Relaxed structures from a DFT study of the etch step (*Ge)2(*GeH)Ge(OH) + H2O(g) → (*Ge)2Ge(OH)2 + *GeH2 (H2O breaking the Ge-Ge dimer bond) on Ge(100)-(2×1), with one OH and one H on each dimer, and every OH on the same side of the row

They can include metastable forms, forms that only their symmetry keeps from distorting, and reference structures, such as a clean host or a free molecule. Many lattices were held, and may come from another functional. Learned potentials proposed many of the starting structures, and made any amorphous part.

A slab (56 Ge, 26 H and 5 O atoms), relaxed in r2SCAN+rVV10 with the first 32 atoms held:
87
Lattice="11.3135 0 0 0 11.3135 0 0 0 27.5" pbc="T T F"
H 3.679 0.85 6.012
H 9.329 0.845 6
H 4.81 1.982 6.005
H 10.466 1.981 6.005
H 0.845 3.673 6
H 6.507 3.678 6.012
H 1.98 4.81 6.005
H 7.639 4.811 6.005
H 3.673 6.502 6
H 9.335 6.507 6.012
H 4.809 7.637 6.005
H 10.467 7.639 6.005
H 0.85 9.335 6.012
H 6.502 9.33 6
H 1.982 10.467 6.005
H 7.637 10.466 6.005
Ge 2.828 0 6.94
Ge 8.485 0 6.94
Ge 0 2.828 6.94
Ge 5.657 2.828 6.94
Ge 2.828 5.657 6.94
Ge 8.485 5.657 6.94
Ge 0 8.485 6.94
Ge 5.657 8.485 6.94
Ge 1.414 1.414 8.354
Ge 7.071 1.414 8.354
Ge 4.243 4.243 8.354
Ge 9.899 4.243 8.354
Ge 1.414 7.071 8.354
Ge 7.071 7.071 8.354
Ge 4.243 9.899 8.354
Ge 9.899 9.899 8.354
Ge 5.676 0 9.757
Ge 11.29 0.021 9.765
Ge 2.829 2.844 9.767
Ge 8.503 2.802 9.768
Ge 0.008 5.651 9.765
Ge 5.629 5.683 9.766
Ge 2.845 8.459 9.766
Ge 8.471 8.487 9.769
Ge 4.282 1.442 11.136
Ge 7.059 4.239 11.098
Ge 1.408 9.894 11.098
Ge 1.426 4.257 11.214
Ge 9.886 7.055 11.151
Ge 7.071 9.904 11.209
Ge 9.897 1.411 11.262
Ge 4.238 7.07 11.267
Ge 2.861 11.296 12.441
Ge 8.46 5.598 12.516
Ge 11.301 8.501 12.506
Ge 5.691 2.871 12.557
Ge 0.025 2.859 12.661
Ge 2.803 5.651 12.715
Ge 5.662 8.525 12.675
Ge 8.458 11.29 12.694
Ge 1.502 1.352 13.926
Ge 7.025 1.457 14.047
Ge 9.86 4.273 14.035
Ge 7.151 7.06 13.969
Ge 1.339 7.151 14.037
Ge 4.183 9.976 14.027
Ge 4.256 4.173 14.075
Ge 9.956 9.863 14.07
Ge 0.599 10.818 15.223
Ge 5.14 0.516 15.308
Ge 3.316 2.258 15.295
Ge 5.623 5.755 15.334
Ge 10.809 6.15 15.298
Ge 9.039 7.921 15.279
Ge 2.328 9.005 15.285
Ge 8.664 2.648 15.4
H 9.72 1.592 15.768
O 4.534 7.042 15.996
H 8.091 3.228 16.688
H 5.498 0.125 16.761
O 6.333 4.974 16.78
H 11.154 5.805 16.764
H 4.065 6.705 16.77
H 2.594 8.745 16.784
O 0.412 0.221 16.884
O 2.722 2.661 16.941
O 8.593 8.17 17.017
H 7.874 8.807 17.101
H 2.02 2.036 17.18
H 6.933 5.583 17.231
H 0.102 10.887 17.528

A slab (56 Ge, 26 H and 5 O atoms), relaxed in r2SCAN+rVV10 with the first 32 atoms held:
87
Lattice="11.3135 0 0 0 11.3135 0 0 0 27.5" pbc="T T F"
H 3.678 0.85 6.012
H 9.329 0.845 6
H 4.81 1.982 6.005
H 10.466 1.981 6.005
H 0.845 3.673 6
H 6.507 3.678 6.011
H 1.98 4.81 6.005
H 7.639 4.81 6.005
H 3.673 6.502 6
H 9.335 6.507 6.012
H 4.809 7.638 6.005
H 10.467 7.639 6.005
H 0.85 9.335 6.012
H 6.502 9.33 6
H 1.982 10.467 6.005
H 7.637 10.466 6.005
Ge 2.828 0 6.94
Ge 8.485 0 6.94
Ge 0 2.828 6.94
Ge 5.657 2.828 6.94
Ge 2.828 5.657 6.94
Ge 8.485 5.657 6.94
Ge 0 8.485 6.94
Ge 5.657 8.485 6.94
Ge 1.414 1.414 8.354
Ge 7.071 1.414 8.354
Ge 4.243 4.243 8.354
Ge 9.899 4.243 8.354
Ge 1.414 7.071 8.354
Ge 7.071 7.071 8.354
Ge 4.243 9.899 8.354
Ge 9.899 9.899 8.354
Ge 11.291 0.022 9.765
Ge 2.825 2.846 9.768
Ge 8.508 2.805 9.768
Ge 0.004 5.647 9.763
Ge 5.63 5.684 9.766
Ge 2.847 8.465 9.768
Ge 8.469 8.487 9.768
Ge 5.669 11.309 9.761
Ge 4.271 1.439 11.14
Ge 7.068 4.247 11.096
Ge 9.879 7.049 11.146
Ge 1.413 9.902 11.102
Ge 1.418 4.253 11.216
Ge 7.062 9.894 11.213
Ge 9.901 1.412 11.263
Ge 4.241 7.073 11.268
Ge 2.84 0.002 12.471
Ge 5.707 2.86 12.533
Ge 8.455 5.609 12.534
Ge 0.003 8.48 12.483
Ge 0.024 2.855 12.68
Ge 2.798 5.654 12.702
Ge 5.661 8.516 12.697
Ge 8.459 11.285 12.679
Ge 1.48 1.354 13.996
Ge 7.031 1.448 14.035
Ge 4.26 4.161 14.022
Ge 9.859 4.278 14.039
Ge 1.342 7.145 14.041
Ge 7.15 7.058 14.021
Ge 9.961 9.844 14.012
Ge 4.167 9.972 14.031
Ge 0.547 10.788 15.238
Ge 5.152 0.504 15.296
Ge 3.356 2.272 15.285
Ge 5.561 5.757 15.328
Ge 10.809 6.153 15.3
Ge 9.059 7.959 15.28
Ge 2.308 9.005 15.292
Ge 8.615 2.69 15.404
H 9.642 1.665 15.91
O 4.262 6.888 15.88
H 7.956 3.352 16.612
H 4.53 7.308 16.708
H 5.511 0.14 16.756
H 11.166 5.805 16.763
H 2.582 8.755 16.791
O 0.21 0.058 16.918
O 6.348 5.256 16.865
O 2.951 2.814 16.956
O 8.689 8.538 16.952
H 2.296 2.226 17.355
H 5.78 4.656 17.365
H 10.908 10.782 17.372
H 8.348 7.817 17.494
